Q: What does DFT (r2SCAN) give for SnIn2CuAu4 (Pmm2) (16 GPa)?
A: The electronic DOS in a window of about ±0.2 eV centered on the Fermi energy is 0.291 states/eV per atom.

Q: What does LDA (VWN) give for TiCoGe (P-62m)?
A: The magnetic moment is 0.0 μB/atom.